With mBEEF, we obtain for Sr3Mg3In8 (Immm) a density of states within about 0.4 eV of the Fermi energy of 0.343 states/eV per atom.
With r2SCAN, we obtain for the (010) surface of SrZn2Sn2 (P21/m) (9.0 Å film) an average nearest-neighbour interatomic distance of 2.833 Å, a height difference between the highest and lowest nuclei in the film of 7.292 Å and a minimum nearest-neighbour distance of 2.603 Å.
With vdW-DF3-opt2, we obtain for a substitutional boron impurity at the nitrogen site (B(N)) in CN (Pnnm) (substitution level 1/16) a theoretical ε(lowest unoccupied) − ε(highest occupied) of 1.407 eV.
With r2SCAN, we obtain for a substitutional silicon impurity at the oxygen site (Si(O)) (next to 1 Zr) in Ruddlesden-Popper Ba2ZrO4 (substitution level 1/20) (remark: doubtful) a max. atomic spin moment m_s of 0.935 μB.
With PET-OMAD-S (machine-learned potential), we obtain for the (10-10) surface of Y2RhGa3 (P63/mmc) (4.7 Å film) a surface energy σ of 1.13 J m-2.
With r2SCAN+D3(BJ)-ATM, we obtain for ScNb2Si2 (P4/mbm) a theoretical band gap of 0.00 eV.
Calculations on a neutral vacancy on the zirconium sublattice (V(Zr)) in MgZrCo (Cmcm) (36-atom supercell, referenced to the pure elements) with PBEsol yield an E_f of 3.87 eV.
With r2SCAN, we obtain for a (10-10) film of Pt (about 10 Å thick, with Ag for the outermost Pt) a theoretical band gap of 0.00 eV.